1. GeSb2S2Te2, sheet, -0.8% biaxial strain in its plane: rVV10 (remark: without LO-TO splitting) highest zone-center phonon 237 cm⁻¹